DFT results

crystal & space group & functional & formation energy per atom [eV/atom] \\
\hline
RbBeSb (rubidium beryllium antimonide) & P$\bar{6}$m2, #187 & r2SCAN meta-GGA & -0.33 \\
LaIrCuZn & R3m & r2SCAN meta-GGA & -0.44 \\
In$_2$KPbRbSn & Imm2 & r²SCAN+rVV10 & -0.31 \\
MoIr2Ga & P4/mmm & DFT (PBEsol) & -0.39 \\